Simulation summary

RPBE run on Cu3Au-type Zn3Mn, ↑↓↑↓ spin stacking of (111) planes (remark: doubtful: it includes the strain energy of another functional's geometry) finished: energy relative to the FM-initialized state = 201.3 meV per Mn atom
r2SCAN run on ordered NaMnP0.5As0.5 [No. 99], ↑↓↑↓ spin stacking of (001) planes (remark: doubtful: it includes the strain energy of another functional's geometry) finished: energy relative to the FM-initialized state = 2.25 meV per Mn atom
PBE run on MnB4 [No. 71], without spin polarization (remark: doubtful: it includes the strain energy of another functional's geometry) finished: energy relative to the FM-initialized state = 71.99 meV per Mn atom
r2SCAN run on MgMnZnN3 [Cc], no spin (remark: doubtful: it includes the strain energy of another functional's geometry) finished: energy relative to the FM-initialized state = 660.4 meV per Mn atom
LAK run on ordered MnGa0.5Al0.5Sn [No. 99], without spin polarization (remark: doubtful: it includes the strain energy of another functional's geometry) finished: energy relative to the FM-initialized state = 1151 meV per Mn atom
PBE run on Ga2Mn3Lu3Si [No. 174], without spin polarization (remark: doubtful: it includes the strain energy of another functional's geometry) finished: energy relative to the FM-initialized state = 473.5 meV per Mn atom
RPBE run on ordered MnS0.5Se0.5 [No. 166], ↑↓↑↓ spin stacking of (10-10) planes (remark: doubtful: it includes the strain energy of another functional's geometry) finished: energy relative to the FM-initialized state = -47.00 meV per Mn atom
optB88-vdW run on MnSb2Se4 [No. 12], without spin polarization (remark: doubtful: it includes the strain energy of another functional's geometry) finished: energy relative to the FM-initialized state = 1201 meV per Mn atom
AM05 run on wurtzite MnO, without spin polarization (remark: doubtful: it includes the strain energy of another functional's geometry) finished: energy relative to the FM-initialized state = 21.80 meV per Mn atom
PBE run on PtMnAs [No. 216], without spin polarization (remark: doubtful: it includes the strain energy of another functional's geometry) finished: energy relative to the FM-initialized state = 1954 meV per Mn atom
HSE03 run on Mn2O3 [No. 167], without spin polarization (remark: doubtful: it includes the strain energy of another functional's geometry) finished: energy relative to the FM-initialized state = 1294 meV per Mn atom
r2SCAN run on YMn2Ge2C [P4/mmm], no spin (remark: doubtful: it includes the strain energy of another functional's geometry) finished: energy relative to the FM-initialized state = 306.2 meV per Mn atom
rSCAN run on ZnMn3C [No. 221], without spin polarization (remark: doubtful: it includes the strain energy of another functional's geometry) finished: energy relative to the FM-initialized state = 677.2 meV per Mn atom
PBEsol run on ordered Ba0.5Sr0.5MnO3 [No. 187], without spin polarization finished: energy relative to the FM-initialized state = 437.3 meV per Mn atom
PBE run on MnSe [No. 216], ↑↓↑↓ spin stacking of (111) planes (remark: doubtful: it includes the strain energy of another functional's geometry) finished: energy relative to the FM-initialized state = -252.4 meV per Mn atom
LDA run on AlMn3C [No. 221], ↑↓↑↓ spin stacking of (111) planes (remark: doubtful: it includes the strain energy of another functional's geometry) finished: energy relative to the FM-initialized state = 30.52 meV per Mn atom
LDA run on AlMnF5 [No. 63], ↑↓↑↓ spin stacking of (001) planes (remark: doubtful: it includes the strain energy of another functional's geometry) finished: energy relative to the FM-initialized state = -0.56 meV per Mn atom
WC run on CaMn2Pb2 [I4/mmm], spins alternating (110) planes (remark: doubtful: it includes the strain energy of another functional's geometry) finished: energy relative to the FM-initialized state = -33.24 meV per Mn atom
PBE run on MnRbCsCl4 [No. 107], without spin polarization finished: energy relative to the FM-initialized state = 2796 meV per Mn atom
AM05 run on Mn2BaAs2 [No. 139], without spin polarization (remark: doubtful: it includes the strain energy of another functional's geometry) finished: energy relative to the FM-initialized state = 220.3 meV per Mn atom
PBEsol run on CdMnTe2 [No. 160], without spin polarization finished: energy relative to the FM-initialized state = 1524 meV per Mn atom
HSE06 run on MnCa6N5 [No. 193], ↑↓↑↓ spin stacking of (0001) planes (remark: doubtful: it includes the strain energy of another functional's geometry) finished: energy relative to the FM-initialized state = -13.96 meV per Mn atom
SCAN run on half-Heusler PdMnSb, ↑↓↑↓ spin stacking of (111) planes (remark: doubtful: it includes the strain energy of another functional's geometry) finished: energy relative to the FM-initialized state = 148.2 meV per Mn atom
PBEsol run on ordered In0.5Al0.5MnSn [No. 99], without spin polarization (remark: doubtful: it includes the strain energy of another functional's geometry) finished: energy relative to the FM-initialized state = 282.3 meV per Mn atom